Calculated properties

Q: What does LDA give for Ti2Se2STe (P3m1) (at 8 GPa)?
A: The density of states at the Fermi level is 0.816 states/eV per atom.

Q: What does rev-vdW-DF2 give for SnGe3Se2Te2 (Pm)?
A: The shortest distance from Sn to its first shell of neighbours is 2.769 Å and the longest distance from Sn to its first shell of neighbours is 2.831 Å.

Task: estimate the PBEsol result for Nb2O5 (Cmmm) (-1% strain applied along the [001] axis) (remark: doubtful).
Answer: hole mass (harmonic mean over directions) 1.944 m_e

Q: What does PBEsol give for Sn3SSeTe (I4mm) (in the Pb3SSeTe lattice)?
A: The mean distance to the nearest neighbour is 2.833 Å and the mean distance from the Sn site to its 6 nearest neighbours is 3.097 Å.

Task: estimate the PBE result for MnFeNi6 (P4/mmm).
Answer: volume 11.2 Å³/atom

Task: estimate the PBEsol result for CsCdIBr2 (P4/mmm) (remark: doubtful: it includes the strain energy of another functional's geometry).
Answer: formation energy -1.29 eV/atom

Q: What does PBEsol give for HfZr3S8 (I-42m)?
A: The density is 4.891 g/cm³, the mean distance to the nearest neighbour is 2.505 Å, the lattice constant a is 6.170 Å, the lattice constant c is 12.64 Å and the mean distance from the S site to its 2 nearest neighbours is 2.534 Å.

Task: estimate the r²SCAN result for Ti8Si5Ge3 (C2/m) (remark: doubtful: it includes the strain energy of another functional's geometry).
Answer: formation energy -0.49 eV/atom